DFT results

Al2GaCuIr2Ti3 (No. 38), neutral Ti-on-Ir antisite defect, 27 atoms per supercell by HSE => density of electronic states g(E) within roughly 0.4 eV on either side of the Fermi level 0.374 states/eV per atom
Al7AgCa2 (No. 99), Mg on the Ag site, sublattice concentration 1/4 by GGA-PBEsol => density of electronic states g(E) within roughly 0.4 eV on either side of the Fermi level 0.267 states/eV per atom
Y8Si3Te3Se (No. 166), neutral vacancy on the Si sublattice, 30 atoms per supercell by HSE => density of electronic states g(E) within roughly 0.4 eV on either side of the Fermi level 0.385 states/eV per atom
NiAs-type CuSn, As on the Cu site, sublattice concentration 1/16 by optB88-vdW => density of electronic states g(E) within roughly 0.4 eV on either side of the Fermi level 0.353 states/eV per atom
Au3PtSc4 (No. 47) by r2SCAN+rVV10 => density of electronic states g(E) within roughly 0.4 eV on either side of the Fermi level 0.663 states/eV per atom
PdHf2Si2 (No. 71) by r2SCAN+SOC => density of electronic states g(E) within roughly 0.4 eV on either side of the Fermi level 0.494 states/eV per atom
TaGe2 (No. 153), neutral vacancy on the Ta sublattice, 27 atoms per supercell by GGA-PBEsol => density of electronic states g(E) within roughly 0.4 eV on either side of the Fermi level 0.331 states/eV per atom
PdIrLaAs2 (No. 129), Zr on the La site, sublattice concentration 1/8 by r2SCAN+SOC => density of electronic states g(E) within roughly 0.4 eV on either side of the Fermi level 0.404 states/eV per atom
AlAg2 (No. 8) by DFT-LDA => density of electronic states g(E) within roughly 0.4 eV on either side of the Fermi level 0.273 states/eV per atom
Co3Ru5Ge2Si6 (No. 99) by AM05 => density of electronic states g(E) within roughly 0.4 eV on either side of the Fermi level 0.450 states/eV per atom, maximum atom-resolved spin moment 0.000 μ_B, DOS spin polarization near EF -9.46 %
CuLa2Si (No. 160), neutral O at an interstitial site, 32 atoms per supercell by r²SCAN => density of electronic states g(E) within roughly 0.4 eV on either side of the Fermi level 0.646 states/eV per atom
InZr6C (No. 148), N on the C site, sublattice concentration 1/4 by r2SCAN+SOC => density of electronic states g(E) within roughly 0.4 eV on either side of the Fermi level 0.883 states/eV per atom
Mo3Ta2S5Se5 (No. 8) by rVV10 => density of electronic states g(E) within roughly 0.4 eV on either side of the Fermi level 0.429 states/eV per atom
Pt2IrBa6 (No. 148), Ag on the Ir site, sublattice concentration 1/4 by r²SCAN => density of electronic states g(E) within roughly 0.4 eV on either side of the Fermi level 0.646 states/eV per atom
Co8W2NbTa (No. 156), neutral vacancy on the Co sublattice (site 2 of 4), 36 atoms per supercell by r²SCAN => density of electronic states g(E) within roughly 0.4 eV on either side of the Fermi level 1.044 states/eV per atom, DOS spin polarization near EF -28.61 %, total spin moment per cell 39.8 μ_B, maximum atom-resolved spin moment 1.752 μ_B
C15 TiCo2 (Fd-3m) by WC => density of electronic states g(E) within roughly 0.4 eV on either side of the Fermi level 1.405 states/eV per atom